Within r2SCAN meta-GGA, the random-alloy phase of Y₅Si₁.₅In₁.₅ [P6₃/mcm] is found to have an enthalpy of mixing of 15.8 meV/atom, an enthalpic interaction parameter of 0.168 eV per shared site, a calculated density of 5.05 g/cc and an excess volume over the linear Vegard interpolation between end members of 0.1 %. The random-alloy phase of (Bi₀.₈₉₆Sb₀.₁₀₄)₂S₃ [Pnma] was studied in r2SCAN+rVV10, where its enthalpy of mixing equals 0.6 meV/atom, its enthalpic interaction parameter equals 0.017 eV per shared site, its calculated density equals 6.57 g/cc and its excess volume over the linear Vegard interpolation between end members equals 0.1 %. The random-alloy phase of CdSn(As₀.₉P₀.₁)₂ [I-42d] was studied in r2SCAN+rVV10, where its enthalpy of mixing equals 1.2 meV/atom, its enthalpic interaction parameter equals 0.026 eV per shared site, its calculated density equals 5.58 g/cc and its excess volume over the linear Vegard interpolation between end members equals -0.1 %. The random-alloy phase of Cr₀.₇₅Mn₀.₂₅Au₄ [I4/m] was studied in r2SCAN meta-GGA, where its enthalpy of mixing equals 4.5 meV/atom, its enthalpic interaction parameter equals 0.120 eV per shared site, its calculated density equals 16.35 g/cc and its excess volume over the linear Vegard interpolation between end members equals 0.1 %.